Calculations on Ga1 In1 S1 Te1 [Pm] (-1% biaxial strain parallel to (001)) with DFT (PBEsol) yield a unit cell dimension a of 4.753 Å, a unit-cell parameter b of 4.012 Å, a lattice constant c of 10.65 Å, a density of 5.627 g/cm3, a mean distance to the closest neighbouring atom of 2.535 Å and a shortest S–neighbor distance in the first coordination shell of 2.336 Å.